compound, symmetry, system, method, remark, result, measured
alpha-cristobalite SiO2 (001), -, t_film = 8.8 Å, PBEsol, -, surface energy γ 2.30 J/m^2, SiO2 (amorphous): mean surface energy 0.26 J/m² (siloxane (Si-O-Si) surface)
ordered AlAs0.25Sb0.75, P-43m, -, r2SCAN, -, formation enthalpy -0.33 eV/atom, -
ordered Sc0.5Al0.5N, P4/mmm, -, PET-OMat-S (machine-learned potential), -, average volume per atom 10.2 Å3/atom, -
TiSi2-type TiGe2 (010), -, t_film = 10.7 Å, LDA, -, D(E) averaged from about 0.2 eV below to about 0.2 eV above EF 0.545 states/eV per atom, -
CuPt-ordered In0.5Al0.5P (11-20), R3m, t_film = 8.0 Å, PBE, -, ionization potential 5.67 eV, -
TiSi2O6, C2, "Nb substitutional on Ti (NbTi), 1 out of 4", r²SCAN+rVV10, doubtful: it includes the strain energy of another functional's geometry, substitution energy 3.30 eV, -
intermetallic NbW3, Cmmm, -, PBEsol, -, D(E) averaged from about 0.4 eV below to about 0.4 eV above EF 0.479 states/eV per atom, -
Bh CoPt (11-20), -, t_film = 6.7 Å, PBEsol, -, avg. NN distance rNN 2.463 angstrom; z_max − z_min of the slab's atomic positions 5.301 angstrom; shortest nearest-neighbor distance 2.365 angstrom, -
ordered In0.25Al0.75N, Pm, "neutral Al antisite on the In site (AlIn), 32-atom supercell, referenced to the pure elements", PBEsol, doubtful: it includes the strain energy of another functional's geometry, defect formation energy -3.13 eV, -
Al5NP4 (100), Imm2, t_film = 7.5 Å, PBE+D3(BJ), -, ionization potential 5.65 eV, -
CaCo2As2 (calcium cobalt arsenide), I4/mmm, "(101) facet, t_film = 7.5 Å", r2SCAN, doubtful: it includes the strain energy of another functional's geometry, surface energy γ 1.23 J/m^2, -
Cu4SnN4, P-43m, "C substituting for N, 6.25% C", PBE, -, unit-cell parameter a 4.810 angstrom; average of the 5 shortest interatomic distances from the doping site 2.051 angstrom; change in average atomic volume 0.124 %, -
Rb2KAuO (rubidium potassium gold oxide), P4/mmm, -, PBEsol, doubtful: the cell and its end members may not have kept one structure, excess enthalpy over a mechanical mixture of Pm-3m K3AuO and Pm-3m Rb3AuO 0.556 meV atom⁻¹, -
AlIn3Ga2As6, P1, -, HSE06+D3(BJ), doubtful: it includes the strain energy of another functional's geometry, excess enthalpy over a mechanical mixture of Cc In2GaAs3 and Cc Al2GaAs3 4.385 meV atom⁻¹, -
HfTaNbC3, P-3m1, "Ti substituting for Hf, 1 in 6", PBE, -, unit-cell parameter a 3.197 angstrom; c lattice constant 15.64 angstrom; average of the 6 shortest interatomic distances from the doping site 2.246 angstrom; change in average atomic volume -0.974 %, -
ordered MoS1.25Se0.75, P3m1, "neutral S-site vacancy (VS) (site 5 of 5), 36-atom supercell, referenced to the pure elements", LDA, doubtful: it includes the strain energy of another functional's geometry, defect formation energy 3.50 eV, -
Ba3ZrSnO7, I4mm, "neutral Ba vacancy (site 1 of 3), 24-atom cell, from the pure elements", PBE, -, defect formation energy 8.02 eV, -
HfS2 (hafnium sulfide), -, free-standing 2D crystal, HSE06, -, ionization potential 7.59 eV, -
ordered GaTe0.5Se0.5, P6_3mc, "free-standing 2D crystal, 4-layer-thick film", LDA, doubtful, ionization potential 5.62 eV, -
HfTiCO, R3m, "Sn substitutional on Ti (SnTi), 1 out of 7", MACE-MPA-0 (machine-learned potential), -, substitution energy 4.43 eV, -
ordered Sn0.5Si0.5O2 (010), Cmmm, t_film = 9.7 Å, PBE, -, E_vac − E_CBM 5.59 eV, -
NbSi3C4, P3m1, -, AM05, -, D(E) averaged from about 0.4 eV below to about 0.4 eV above EF 0.253 states/eV per atom, -
KNa2AuO2 (potassium sodium gold oxide), Pnnm, "(001) facet, t_film = 7.9 Å", PBE+D3, -, E_vac − E_CBM 1.81 eV, -
Ga6P2AsSb3, Pm, "neutral Ga antisite on the P site (GaP) (site 1 of 2), 24-site supercell", PBEsol, -, average outward breathing displacement of the defect's nearest neighbours 0.022 angstrom; greatest distance moved by any host atom 0.100 angstrom, -